Computed values

At the rev-vdW-DF2//r2SCAN+rVV10 level, the reaction [C2H3O2]* + CoCp(CO)2 → [C2H3O2]Co(C5H5)(CO)* + CO (CoCp(CO)2 = dicarbonyl(cyclopentadienyl)cobalt) at a full inhibitor layer of acetic acid (bound by AcOH + OH* → C2H3O2* + H2O; 3.4 per nm²), less one molecule per cell, on amorphous SiO2 with 4.1 OH/nm² (1.45 nm² cell) (remark: not checked against measurements; a structure isn't fully relaxed; one patch of a glass that a learned potential made; the slab has a lower form) shows an E(separated products) − E(separated reactants) of 1.23 eV.
According to transition-state theory on r2SCAN+rVV10, the reaction [C3H3N2]* + Ru(EtCp)2 → EtCp* + [C3H3N2]Ru(EtCp)* (Ru(EtCp)2 = bis(ethylcyclopentadienyl)ruthenium) at a full inhibitor layer of imidazole (bound by imidazole → C3H3N2* + ½ H2; 3.9 per nm²), less one molecule per cell, on bare TiN(100) (1.78 nm² cell, gas at 10 Pa) (remark: not checked against measurements; a lower path may exist; from a constrained structure, not a true saddle; the constraint may raise the top; the product can fall back, so it assumes a further step that takes 1 s; with estimated vibrations) has a base-10 logarithm of the per-site net rate in s⁻¹ at 150 °C, assuming no competing reactions of -15.4, a base-10 logarithm of the per-site net rate in s⁻¹ at 250 °C, assuming no competing reactions of -12.5 and a base-10 logarithm of the per-site net rate in s⁻¹ at 350 °C, assuming no competing reactions of -12.2.
At the r2SCAN+rVV10 level, the reaction [C4H6O2]H* + RuO4 → [C4H6O2]ORuO2(OH)* at a full inhibitor layer of butanoic acid (bound by nPrCOOH → C4H7O2* + ½ H2; 6.3 per nm²), less one molecule per cell, on bare Ru(0001) slab (1.57 nm² cell) (remark: not checked against measurements; an unconfirmed saddle) shows a ΔE‡ relative to the separated reactants of 0.57 eV.
At the r2SCAN+rVV10 level, the reaction F* + Hf(NMe2)4 → NMe2* + HfF(NMe2)3 (Hf(NMe2)4 = tetrakis(dimethylamido)hafnium) on amorphous HfO2 surface with 6.7 F atoms per nm² (1.19 nm² cell) (remark: this method missed its lab check on barriers; crowded by its periodic images; one patch of a glass that a learned potential made; the slab has a lower form) shows a surface reaction barrier starting from the adsorbed state of 0.52 eV and a ΔE‡ relative to the separated reactants of -2.39 eV.
According to optB88-vdW//r2SCAN+rVV10, Mo(CO)6 adsorbed on a full inhibitor layer of 1-octanethiol (bound by OctSH → C8H17S* + ½ H2; 6.1 per nm²), less one molecule per cell, on bare W(110) slab (1.48 nm² cell) (remark: not checked against measurements) has a molecular ΔE_ads (negative for binding) of -0.39 eV.